bare diamond(100), with symmetric dimers (2×1), Cl atom (bonded to Mo) of intact adsorbed MoO2Cl2, coverage 0.99 per nm² | r²SCAN+rVV10 (remark: partly dissociated, with a bond stretched by over 18%) | bond length Cl-Mo: 2.34 Å | height above the adsorbate-free surface's top heavy atom: 3.2 Å
Br/Si(100)-(2×1) (1 ML, one Br per dimer atom), Cl atom (in Cl2MoO2; bonded to Mo; one of 2 alike) of reacted MoO2Cl2 (turned into BrCl2MoO2 (with Br from the slab, on Si)), coverage 0.85 × 10¹⁴ cm⁻² | r²SCAN+rVV10 (remark: other products may be lower) | bond length Cl-Mo: 2.30 Å | height above the adsorbate-free surface's top heavy atom: 2.2 Å